DFT results

We ran SevenNet-l3i5+D3(BJ) (machine-learned potential) on CuTaO3 (R-3c) and found that its Debye temperature (elastic) is 372.3 K.